When an O atom (bonded to 2 In and 1 Ga; 3.49 Å from the defect) at interstitial H (charge -1; as H on metal; nearest metals Zn at 1.7 Å, Zn at 1.8 Å, Ga at 3.3 Å, In at 3.5 Å and In at 3.6 Å) in amorphous InGaZnO4 of low density (5.24 g/cm³) is calculated with LAK on r2SCAN geometries (remark: such values missed their lab check; a learned potential made the glass; usually not the lowest form at this charge; includes a lasting rearrangement of the glass), the ¹⁷O C_Q is 4.78 MHz.
We ran HISS on the F$_{\mathrm{i}}$–H$_{\mathrm{i}}$ pair in baddeleyite-type hafnium dioxide (overall spin moment 1 μB when the defect charge is +1, 0 μB when it is 0) (remark: such values missed their lab check) and found that its Franck–Condon relaxation energy in charge state +1 after a vertical transition from charge state 0 is 1.60 eV, its Huang–Rhys factor for lattice relaxation after the charge-state change 0 → +1, evaluated in charge state +1 is 50, its effective phonon frequency ħΩ for charge state +1 in the +1/0 configuration coordinate diagram is 28 meV, its Franck–Condon relaxation energy in charge state 0 after a vertical transition from charge state +1 is 1.79 eV, its Huang–Rhys factor for lattice relaxation after the charge-state change +1 → 0, evaluated in charge state 0 is 53 and its effective phonon frequency ħΩ for charge state 0 in the +1/0 configuration coordinate diagram is 31 meV.